Computed values

When a (111) slab of elemental iron (Fe) (approximately 12 Å thick, with Mo on the outermost Fe sites) is calculated with DFT-PBEsol (remark: doubtful), the density of states within about 0.2 eV of the Fermi energy is 0.834 states/eV per atom, the spin polarisation in the vicinity of the Fermi level is 14.68 % and the maximum local spin moment is 2.353 μB.
We ran PBE0@PBE on the (111) face of trimagnesium diphosphide (Mg₃P₂) in Pn3̄m, cubic (3.5-Å-thick slab) and found that its VBM depth below vacuum is 5.13 eV.
When a neutral S vacancy in a sheet of MoSSe (36-atom cell) is calculated with DFT-PBEsol (remark: doubtful), the electron affinity (EA) is 4.18 eV.
We ran DFT-PBE on Au₂ZnCd in P2/m, monoclinic and found that its density of states within about 0.4 eV of the Fermi energy is 0.290 states/eV per atom.